Calculated properties

cubic HgCu2Zr (space group Fm-3m, No. 225); MACE-MPA-0 (machine-learned potential); bulk modulus: 120 GPa
ZrC (space group F-43m), on the lattice of TiC; PET-MAD-S 1.6 (machine-learned potential); bulk modulus: 323 GPa; vs measured: unstrained ZrC (Fm-3m): bulk modulus = 220 GPa (single crystal, 298 K)
rhombohedral ordered Ga0.75Al0.25As0.25Sb0.75 (space group R3m, No. 160); PBEsol; bulk modulus: 56 GPa
trigonal ZrSSe (space group P-3m1, No. 164); rev-vdW-DF2; bulk modulus: 35 GPa
clausthalite (lead selenide); PBE; bulk modulus: 47 GPa; vs measured: bulk modulus = 50 GPa
trigonal LuScO3 (lutetium scandate) (space group P3m1, No. 156); LAK (remark: doubtful: the cell is unstable against strain in DFT); bulk modulus: 171 GPa
wurtzite aluminum arsenide; r2SCAN; bulk modulus: 76 GPa; vs measured: AlAs (zincblende, F-43m): bulk modulus = 77 GPa
monoclinic MoW2Ta (space group P2/m, No. 10); MACE-MPA-0 (machine-learned potential); bulk modulus: 322 GPa
Pb3STe2 (space group P-3m1); WC; bulk modulus: 50 GPa
TiTaMo2 (space group Pmmm); PET-OMAD-S (machine-learned potential); bulk modulus: 192 GPa
GeC (space group R-3m), on the lattice of SiC; PET-OMat-S (machine-learned potential); bulk modulus: 229 GPa
cubic Ni (nickel) (space group Fm-3m, No. 225); LDA; bulk modulus: 261 GPa; vs measured: bulk modulus = 180 GPa (fcc)
tetragonal AlCuCo (space group I4mm, No. 107); MACE-MPA-0 (machine-learned potential); bulk modulus: 151 GPa
monoclinic Cd6Se3TeS2 (space group P2, No. 3); Stillinger-Weber (force field); bulk modulus: 56 GPa
orthorhombic W3Nb (space group Cmmm, No. 65); SevenNet-0 (machine-learned potential); bulk modulus: 250 GPa
cubic ordered HgTe0.75Se0.25 (space group P-43m, No. 215); PET-OMat-S+D3(BJ) (machine-learned potential); bulk modulus: 40 GPa